Computed values

HSE06@PBE run on monoclinic ordered GeS0.5Se1.5 (C2), -1% biaxial strain in the (100) plane finished: calculated Eg^dir = 2.683 eV
PBE0@PBE run on trigonal ordered W0.5Mo0.5S1.5Se0.5 (P3m1), +2% biaxial strain in the (0001) plane finished: calculated Eg^dir = 2.393 eV